DFT results

CuCrP2S6 (P21/c) by r2SCAN+rVV10 => density 3.12 g/cm³, energy above competing phases -5 meV/atom, cohesive energy 3.85 eV/atom
VNiGa (P63/mmc) by r2SCAN meta-GGA => density 7.75 g/cm³, energy above competing phases -12 meV/atom, cohesive energy 4.40 eV/atom, states at Fermi level 0.57 per eV per atom
ScZr2Te4 (C2/m) by r2SCAN+rVV10 => density 6.37 g/cm³, energy above competing phases 6 meV/atom, cohesive energy 4.94 eV/atom, states at Fermi level 0.46 per eV per atom
AgMgInSe3 (Cm) by r2SCAN+rVV10 => density 4.94 g/cm³, energy above competing phases 26 meV/atom, cohesive energy 3.42 eV/atom
Zr5Sn3N (P63/mcm) by r2SCAN meta-GGA => density 7.67 g/cm³, energy above competing phases -14 meV/atom, cohesive energy 5.73 eV/atom, states at Fermi level 0.50 per eV per atom
CuGeAsTe (Pca21) by r2SCAN meta-GGA => density 5.79 g/cm³, energy above competing phases 26 meV/atom, cohesive energy 3.30 eV/atom
Zn4Ni5Te3O18 (C2/c) by r2SCAN+U => density 6.20 g/cm³, energy above competing phases 6 meV/atom
Cu2InO4 (I41/a) by r2SCAN meta-GGA => density 7.04 g/cm³, energy above competing phases 2 meV/atom, cohesive energy 4.18 eV/atom
PbMgF6 (R-3) by r2SCAN meta-GGA => density 5.22 g/cm³, energy above competing phases -34 meV/atom, cohesive energy 3.98 eV/atom
double perovskite Ba2NiMoO6 (Fm-3m) by r2SCAN meta-GGA => density 6.69 g/cm³, energy above competing phases -24 meV/atom, cohesive energy 5.66 eV/atom
ScPd2Sn2 (Pmmn) by r2SCAN+rVV10 => density 8.21 g/cm³, energy above competing phases 21 meV/atom, cohesive energy 4.74 eV/atom, states at Fermi level 0.33 per eV per atom
Ag2InGaO4 (P2/m) by r2SCAN meta-GGA => density 7.24 g/cm³, energy above competing phases 28 meV/atom, cohesive energy 4.10 eV/atom
ordered Sc0.5Ga0.5N (Pna21) by r2SCAN meta-GGA => density 4.64 g/cm³, energy above competing phases 188 meV/atom, cohesive energy 5.34 eV/atom
SnTe3 (P4/mmm) by r2SCAN+rVV10 => density 6.55 g/cm³, energy above competing phases 60 meV/atom, cohesive energy 2.83 eV/atom, states at Fermi level 0.44 per eV per atom
KNO2 (P21/c) by r2SCAN meta-GGA => density 2.01 g/cm³, energy above competing phases 19 meV/atom, cohesive energy 3.79 eV/atom; vs lab value: KNO2 (phase not stated): density = 1.915 g/cm³ (specific gravity)
Ca12YFe3Al4Zr8Si4O48 (C2) by r2SCAN+U => density 4.07 g/cm³, energy above competing phases 15 meV/atom
ordered AlSb0.25P0.75 (Amm2) by r2SCAN+rVV10 => density 2.99 g/cm³, energy above competing phases 68 meV/atom, cohesive energy 4.09 eV/atom
BiInO4 (Cmmm) by r2SCAN+rVV10 => density 8.09 g/cm³, energy above competing phases 24 meV/atom, cohesive energy 4.10 eV/atom
rock-salt BaTe (Fm-3m) by r2SCAN meta-GGA => density 4.99 g/cm³, energy above competing phases -311 meV/atom, cohesive energy 4.27 eV/atom; vs lab value: density = 5.13 g/cm³ (298 K), cohesive energy = 707 kJ/mol (heats of formation)
LaP5 (P21/m) by r2SCAN meta-GGA => density 3.72 g/cm³, energy above competing phases -14 meV/atom, cohesive energy 4.18 eV/atom
MgMnTi2O6 (R3) by r2SCAN meta-GGA => density 4.30 g/cm³, energy above competing phases 3 meV/atom, cohesive energy 6.16 eV/atom
ilmenite NaBiO3 (R-3) by optB86b-vdW => density 6.37 g/cm³, energy above competing phases -4 meV/atom; vs lab value: density = 6.5 g/cm³ (given as relative density)
Er2V2O7 (Fd-3m) by r2SCAN meta-GGA => density 7.44 g/cm³, energy above competing phases 46 meV/atom, states at Fermi level 0.06 per eV per atom
BiCuSb14Te24 (Cm) by r2SCAN+rVV10 => density 6.46 g/cm³, energy above competing phases 13 meV/atom, cohesive energy 2.77 eV/atom, states at Fermi level 0.34 per eV per atom